Simulation summary

When ZrNi2Pt (space group Cmcm) is calculated with r2SCAN, the electronic DOS at the Fermi energy is 0.27 per eV per atom. When InO2H (space group Pnnm) is calculated with r2SCAN, the second-order elastic constant C11 is 274 GPa, the second-order elastic constant C12 is 140 GPa, the second-order elastic constant C13 is 122 GPa, the second-order elastic constant C22 is 276 GPa, the second-order elastic constant C23 is 113 GPa and the second-order elastic constant C33 is 284 GPa.